Simulation summary

## Ti$_{3}$NbAs$_{5}$ (P-62m)
r2SCAN+rVV10 results
magnetic moment: 0.00 Bohr magnetons per atom

## BiRuTaO$_{7}$ (Imma)
r2SCAN+rVV10 results
remark: the magnetic order is undecided
magnetic moment: 0.03 Bohr magnetons per atom

## LaV3O6 (P212121)
r2SCAN+U results
remark: the magnetic order is undecided
magnetic moment: 0.00 Bohr magnetons per atom

## In$_{2}$WO$_{3}$ (P2$_{1}$/c)
r2SCAN results
magnetic moment: 0.00 Bohr magnetons per atom

## CaFe$_{2}$ScN$_{3}$ (P-4m2)
r2SCAN results
magnetic moment: 0.00 Bohr magnetons per atom

## WOSe (Imm2)
r2SCAN+rVV10 results
magnetic moment: 0.00 Bohr magnetons per atom

## TiW$_{2}$O$_{7}$ (Pbam)
r2SCAN+U+rVV10 results
magnetic moment: 0.00 Bohr magnetons per atom

## Ca3TiN3 (Cmcm)
r2SCAN results
magnetic moment: 0.00 Bohr magnetons per atom

## SrTaCu2As3 (P2221)
r2SCAN results
magnetic moment: 0.00 Bohr magnetons per atom

## cubic strontium difluoride (Fm-3m)
r2SCAN results
magnetic moment: 0.00 Bohr magnetons per atom

## LaCo$_{2}$AlO$_{5}$ (P3)
r2SCAN+U results
magnetic moment: 0.00 Bohr magnetons per atom

## Cu$_{2}$Zn$_{3}$S$_{4}$ (Cm)
r2SCAN+rVV10 results
magnetic moment: 0.00 Bohr magnetons per atom